Simulation summary

Crystal, System, Functional, Remark, O K-edge absorption onset shift relative to the same atom without the defect [eV], Centre-of-gravity shift of the O K-edge absorption spectrum with respect to the same atom in the defect-free cell [eV]
amorphous In-Ga-O with In:Ga = 1:2, "O atom (neighbours Ga at 1.88 Å (which has 5 O), Ga at 2.01 Å (6 O), In at 2.17 Å (6 O), In at 2.34 Å (6 O); 2.69 Å from the defect) at an O vacancy (charge +2; the missing O was bonded to 1 In and 2 Ga; nearest metals Ga at 2.1 Å, In at 2.1 Å, Ga at 2.2 Å, Ga at 2.6 Å and Ga at 3.4 Å)", LAK with a full core hole on r2SCAN geometries, such values missed their lab check; a learned potential made the glass, -0.02, -0.36